Calculated properties

| Compound | Case | Theory | Mean Bader charge on Tb atoms [e] | Mean Bader charge on Zr atoms [e] | Mean Bader charge on O atoms [e] |
|---|---|---|---|---|---|
| monoclinic (P21/c) ZrO2 with Tb on 12.5% of the cation sites and compensating vacancies on 3.12% of the O sites | stress-free, one quasi-random Zr28Tb4O62 cell | r²SCAN+rVV10 | 2.20 | 2.67 | -1.35 |